Simulation summary

According to rev-vdW-DF2, an ordered monolayer of the amine C8H19N (R-NH2 → RNH2*, R = octyl) on clean nickel (111) surface (5.5 molecules/nm², 2 per cell) (remark: this kind of calculation missed its lab check; such tilts were far too large; not every molecule is bonded to the surface) has a mean tilt angle θ of the tails relative to the surface normal of 23 degrees.
At the rev-vdW-DF2 level, an ordered monolayer of the phosphonic acid C11H23O3P (R-PO(OH)2 → RPO3H* + ½ H2, R = undec-10-enyl) on clean RuAl(110) surface (3.19 molecules/nm², 2 per cell) (remark: this kind of calculation missed its lab check; r2SCAN+rVV10's magnetism here may be an artefact; such tilts were far too large) shows a mean tilt angle θ of the tails relative to the surface normal of 58.5 degrees.
According to rev-vdW-DF2, an ordered monolayer of the alkyne C14H26 (R-C≡CH → RCC* + ½ H2, R = dodecyl) on clean tantalum (110) surface (3.72 molecules/nm², 2 per cell) (remark: this kind of calculation missed its lab check; such tilts were far too large) has a mean tilt angle θ of the tails relative to the surface normal of 49 degrees.
According to rev-vdW-DF2, an ordered monolayer of the alkyne C10H18 (C-H* + R-C≡CH → C-CH=CHR*, R = octyl) on H-passivated diamond(111) surface, with every outermost C atom capped by one H (5.21 molecules/nm², 2 per cell) (remark: this kind of calculation missed its lab check; such tilts were far too large) has a mean tilt angle θ of the tails relative to the surface normal of 25.5 degrees.
According to rev-vdW-DF2, an ordered monolayer of the carboxylic acid C5H10O2 (R-COOH → RCOO* + H*, R = butyl, H* on a surface anion) on clean RuO$_2$(110) surface (5.1 molecules/nm², 2 per cell) (remark: this kind of calculation missed its lab check; r2SCAN+rVV10's magnetism here may be an artefact; such tilts were far too large; not every molecule is bonded to the surface; protons moved, so the layer isn't quite the equation's product; without spin, though the layer may be magnetic) has a mean tilt angle θ of the tails relative to the surface normal of 34 degrees.
According to rev-vdW-DF2, an ordered monolayer of the sulfonic acid C6H6O3S (R-SO3H → RSO3* + ½ H2, R = phenyl) on bare Pt(111) (4.28 molecules per nm², 2 per cell) (remark: this kind of calculation missed its lab check; such tilts were far too large; includes a rearrangement of the surface) has a mean tilt angle θ of the tails relative to the surface normal of 0.0 degrees.
At the rev-vdW-DF2 level, an ordered monolayer of the phosphonic acid C18H39O3P (R-PO(OH)2 → RPO3H* + H*, R = octadecyl, H* on a surface anion) on clean GaN(10-10) surface (4.06 molecules/nm², 2 per cell) (remark: this kind of calculation missed its lab check; such tilts were far too large; protons moved, so the layer isn't quite the equation's product) shows a mean tilt angle θ of the tails relative to the surface normal of 46 degrees.
At the rev-vdW-DF2 level, an ordered monolayer of the phosphonic acid C11H26NO3P (R-PO(OH)2 → RPO3H* + H*, R = 11-aminoundecyl, H* on a surface anion) on pristine (001) facet of monoclinic-phase WO$_3$ (3.69 molecules/nm², 2 per cell) (remark: this kind of calculation missed its lab check; such tilts were far too large; protons moved, so the layer isn't quite the equation's product) shows a mean tilt angle θ of the tails relative to the surface normal of 49 degrees.
According to rev-vdW-DF2, an ordered monolayer of the thiol C11H25NS (R-SH → RS* + ½ H2, R = 11-aminoundecyl) on clean iridium (111) surface (4.49 molecules/nm², 2 per cell) (remark: this kind of calculation missed its lab check; such tilts were far too large) has a mean tilt angle θ of the tails relative to the surface normal of 39 degrees.
At the rev-vdW-DF2 level, an ordered monolayer of the alcohol C12H26O (R-OH → RO* + H*, R = dodecyl, H* on a surface anion) on bare MgO(100) (3.25 molecules per nm², 2 per cell) (remark: this kind of calculation missed its lab check; such tilts were far too large; protons moved, so the layer isn't quite the equation's product) shows a mean tilt angle θ of the tails relative to the surface normal of 55 degrees.
According to rev-vdW-DF2, an ordered monolayer of the carboxylic acid C19H38O2 (R-COOH → RCOO* + ½ H2, R = octadecyl) on bare TiN(100) (3.2 molecules per nm², 2 per cell) (remark: this kind of calculation missed its lab check; such tilts were far too large) has a mean tilt angle θ of the tails relative to the surface normal of 55.5 degrees.
At the rev-vdW-DF2 level, an ordered monolayer of the amine C8H19N (R-NH2 → RNH2*, R = octyl) on bare La$_2$O$_3$(0001) in its hexagonal polymorph (2.99 molecules/nm², 2 per cell) (remark: this kind of calculation missed its lab check; such tilts were far too large) shows a mean tilt angle θ of the tails relative to the surface normal of 58 degrees.